Calculated properties

Calculations on the reaction O-[C3H9Si]* + Ir(MeCp)(chd) → O-Ir(chd)* + [C3H9Si]MeCp (Ir(MeCp)(chd) = (1,3-cyclohexadiene)(methylcyclopentadienyl)iridium) at a full inhibitor layer of (dimethylamino)trimethylsilane (bound by SiMe3(NMe2) + H* → SiC3H9* + C2H7N; 0.7 per nm²) on methylated amorphous SiO2 (a model of SiOCH), with 2.8 Si-CH3 and 1.4 OH per nm² (1.45 nm² cell, gas at 10 Pa) with transition-state theory on optB88-vdW//r²SCAN+rVV10 (remark: not checked against measurements; a higher saddle may lie on the way; one patch of a glass that a learned potential made; the slab may have a lower form; with estimated vibrations) yield a log10 of the net rate per site in s⁻¹ at 150 °C, ignoring competing reactions of -30.2, a log10 of the net rate per site in s⁻¹ at 250 °C, ignoring competing reactions of -24.7 and a log10 of the net rate per site in s⁻¹ at 350 °C, ignoring competing reactions of -20.9.